Calculated properties

When an H interstitial near the Al2O3/GaN(0001) interface (defect 1.3 Å deep in GaN from interface 1, gallium face (0001) in contact with Al2O3, attached to 1 N when its charge is +1 and 1 Ga when it is -1) is calculated with TASK (remark: one site in one model; a metastable level in HSE06; the H stays a proton, with its electrons on the stack's own atoms; the same calculation in HSE06 missed its lab check), the E(+1/0) − EV, with EV of GaN is 2.57 eV. We ran r2SCAN meta-GGA on an N vacancy near the interface of SiO2 on GaN(1-100) (6.2 Å into the GaN from interface 2, at a site bonded to 4 Ga) (remark: one site in one model; one charge is only metastable; the same calculation in HSE06 missed its lab check) and found that its E(+3/+2) − EV, with EV of GaN is -0.16 eV, its E(+3/+1) − EV, with EV of GaN is -0.16 eV, its E(+2/+1) − EV, with EV of GaN is -0.16 eV and its E(0/-1) − EV, with EV of GaN is 2.57 eV. When interstitial hydrogen close to the interface between pseudomorphic Al0.25Ga0.75N and GaN(0001) (2.5 Å into the Al0.25Ga0.75N from interface 1, the Ga face, (0001), of GaN against Al0.25Ga0.75N, bonded to 1 N at charge +1, bonded to 3 Ga at charge -1) is calculated with r2SCAN meta-GGA (remark: one site in one model; one charge is only metastable; the same calculation in HSE06 missed its lab check), the E(+1/0) − EV, with EV of GaN is 2.85 eV.